r2SCAN+rVV10 with HSE06 band edges gives the In(101)–monolayer BiOCl interface (remark: this method failed a lab check: a barrier's change between two contacts, against spectra) an electron barrier of -0.427 eV.

r2SCAN with HSE06 band edges gives a Si$_\text{V}$ center in BiMgVO$_5$ [No. 14] (at the allowed chemical potentials that minimize its formation energy) (remark: further charges may be stable) a formation energy with Fermi level in mid gap of 0.49 eV.

r2SCAN+SOC gives Mn$_2$FeSn [No. 44] a magnetic anisotropy constant of 0.27 MJ/m³ and a magnetic anisotropy energy of 0.035 meV per magnetic atom.

DFT (r2SCAN) predicts that CaCu3Sn4O12 [Im-3] (at 300 K) has a frequency below which heat is carried in 100 nm grains (50%) of 81 cm-1 and a frequency below which heat is carried in 100 nm grains (90%) of 283 cm-1.

DFT (r2SCAN) gives MgPt$_3$B [No. 166] a field gradient Vzz (B) of -0.39 ×10²¹ V/m² and a quadrupole coupling size (B) of 0.380 MHz.

DFT (r2SCAN) gives CaMg$_2$Au [No. 63] a field gradient Vzz (Au) of -11.7 ×10²¹ V/m², a field gradient's asymmetry (Au) of 0.89, a quadrupole coupling size (Au) of 154 MHz and a highest NQR line (Au) of 86.7 MHz.

DFT (r2SCAN) gives a Mo$_\text{In}$ center in O$_{0.5714}$In$_{0.1429}$Ga$_{0.1429}$Zn$_{0.1429}$ glass (average over sites, Fermi level at the valence band maximum, μ_Mo from bcc Mo and μ_In from tetragonal In) (remark: the same calculation in HSE06 failed its lab check; a learned potential made the glass) a formation energy (charge +3) of -4.47 eV, a formation energy (charge +2) of -3.27 eV and a formation energy (charge +1) of -1.48 eV.

r2SCAN+SOC gives Fe$_2$Rh$_5$Sn [No. 55] an orbital moments (spins along a, Fe) of 0.065 μB.

DFT (r2SCAN) gives CaVOS$_2$ [No. 12] a resistivity times mean free path along worst axis of 168 ×10⁻¹⁶ Ω m².

r2SCAN+rVV10 gives ordered CdSnSb$_{0.5}$As$_{1.5}$ [No. 5] a rms displacement along one axis at 298 K (Cd) of 0.140 Å, a rms displacement along one axis at 298 K (Sn) of 0.110 Å, a rms displacement along one axis at 298 K (Sb) of 0.116 Å and a rms displacement along one axis at 298 K (As) of 0.114 Å.

DFT (r2SCAN) predicts that 33R-SiC [No. 160] (remark: signs depend on the cell's orientation) has an ions' part of the Pockels coefficient (r13) of -0.26 pm/V, an ions' part of the Pockels coefficient (r33) of 0.68 pm/V and an ions' part of the Pockels coefficient (r22) of 0.03 pm/V.

DFT (r2SCAN) predicts that Fe$_6$Al$_5$Ge [No. 10] has a shear modulus of 85.9 GPa, a Young's modulus of 214 GPa, a Poisson ratio of 0.24, a hydrostatic bulk modulus of 137 GPa and a universal anisotropy index of 0.42.

r2SCAN+SOC gives Cu2ZrSeS2 [C2/m] (remark: The undoped crystal's own electrons and holes change the coefficient by 10 μV/K or more up to 10¹⁸ per cm³ at 600 K and up to 10¹⁹ at 900 K, and the second set's often at heavier doping and lower temperature too. Those values hang on the gap, and on giving electrons and holes the same relaxation time. r2SCAN usually makes a gap too narrow. HSE06 gives these bands a gap of 1.23 eV) a undoped Seebeck coefficient (300 K) of 134 μV/K, a undoped Seebeck coefficient (600 K) of -26 μV/K and a undoped Seebeck coefficient (900 K) of -60 μV/K.

DFT (r2SCAN) gives the 189Os Mössbauer spectrum of Cs2BaOs3O12 [R-3m] a quadrupole coupling (Os) of -19.18 mm/s, a field gradient Vzz (Os) of -26.9 ×10²¹ V/m² and a field gradient's asymmetry (Os) of 0.33.

r2SCAN with HSE06 band edges gives the interface between Hf and AlGaSb$_2$(001) (remark: this method failed a lab check: a barrier's change between two contacts on one III–V crystal; this method failed a lab check: a barrier's change between two nitrides or other such compounds on Si or Ge) a hole barrier of 0.39 eV.

r2SCAN+SOC predicts that Li$_6$MnBr$_8$ [No. 225] has an orbital moments (spins along c, Mn) of 0.013 μB and an orbital moments (spins along a, Mn) of 0.013 μB.

r2SCAN+SOC gives FeVMoO$_7$ [No. 2] an orbital moments (spins along [1 −0.24 0.24], Fe) of 0.013 μB and an orbital moments (spins along [−0.44 0.08 1], Fe) of 0.012 μB.

r2SCAN+rVV10 predicts that AgInAlSe$_4$ [No. 82] (remark: elastically unstable) has an elastic constant (C16) of 2.2 GPa.

In the lab, BaCrO4 (Pnma) shows a band gap of 2.63 eV. G0W0@PBE predicts that barite-type BaCrO$_4$ (r²SCAN-relaxed geometry) has a calculated band gap of 5.0 eV.

DFT (r2SCAN) predicts that AgPb$_2$IrO$_6$ [No. 146] has a field gradient Vzz (Ir) of -3.85 ×10²¹ V/m², a field gradient's asymmetry (Ir) of 0.00, a quadrupole coupling size (Ir) of 76.0 MHz and a highest NQR line (Ir) of 38.0 MHz.

r2SCAN+rVV10 predicts that recoil-free γ-ray resonance absorption by gold-197 in AuSb$_3$ [No. 65] has a quadrupole splitting (Au) of -0.49 mm/s, a field gradient Vzz (Au) of -4.08 ×10²¹ V/m² and a field gradient's asymmetry (Au) of 0.91.

r2SCAN+rVV10 predicts that the 193Ir Mössbauer spectrum of La8Ir3AsTe4 [R-3m] has a quadrupole splitting (Ir) of -1.93 mm/s, a field gradient Vzz (Ir) of -12.2 ×10²¹ V/m² and a field gradient's asymmetry (Ir) of 0.42.

r2SCAN+SOC predicts that CoS$_2$ [No. 58] has an orbital moments (spins along a, Co) of 0.025 μB.

DFT (r2SCAN) gives Sc6CoRh5 [Cmmm] a Curie temperature of 310 K, a mean field temperature of 397 K, a Curie Weiss temperature of 397 K and a magnon bandwidth of 315 meV.